DFT results

| formula | symmetry | system | functional | remark | result |
|---|---|---|---|---|---|
| Ni2Sn3 | - | slab cut parallel to the (0001) plane, roughly 11 Å in thickness, outermost Ni sites occupied by Au | DFT (LDA) | - | density of states within about 0.2 eV of the Fermi level 0.590 states/eV per atom |
| NbPd2 | - | slab cut parallel to the (110) plane, roughly 9 Å in thickness, outermost Nb sites occupied by Ta | vdW-DF3-opt1 | - | density of states within about 0.2 eV of the Fermi level 0.776 states/eV per atom |
| Ta8Cr | I4/mmm, no. 139 | - | DFT-r2SCAN | - | density of states within about 0.2 eV of the Fermi level 1.222 states/eV per atom |
| V2WSi2 | P4/mbm, no. 127 | - | DFT-HSE06 | - | density of states within about 0.2 eV of the Fermi level 0.492 states/eV per atom |
| LaCoSi3 | I4mm | - | DFT-r2SCAN | - | density of states within about 0.2 eV of the Fermi level 0.360 states/eV per atom |
| Mg2BiN | R-3m, no. 166 | (11-20) slab, 9.9 Å thin film | DFT-HSE06 | - | density of states within about 0.2 eV of the Fermi level 0.236 states/eV per atom |
| CaPd2PAs | I4mm, no. 107 | (100) slab, 4.2 Å thin film | WC | - | density of states within about 0.2 eV of the Fermi level 0.352 states/eV per atom |
| Hf2CrN3 | Immm | (001) surface, 9.2 Å film | DFT-PBEsol | - | density of states within about 0.2 eV of the Fermi level 0.379 states/eV per atom; spin polarisation near the Fermi level 10.70 %; largest spin moment on one atom 2.257 μB |
| BaZn2InSn | P4/nmm, no. 129 | (100) slab, 7.0 Å thin film | vdW-DF-C09 | - | density of states within about 0.2 eV of the Fermi level 0.454 states/eV per atom |
| La2AuAl6Ge4 | R-3m | (10-11) surface, 7.3 Å film | r²SCAN+SOC | doubtful | density of states within about 0.2 eV of the Fermi level 0.294 states/eV per atom |
| Ca4PtAu | - | slab cut parallel to the (101) plane, ~12 Å thick ({111} of the parent cubic lattice) | HSEsol+SOC | - | density of states within about 0.2 eV of the Fermi level 0.308 states/eV per atom |
| ordered In0.5Al0.5S | I4/mcm, no. 140 | - | r²SCAN+D4 | - | density of states within about 0.2 eV of the Fermi level 0.029 states/eV per atom |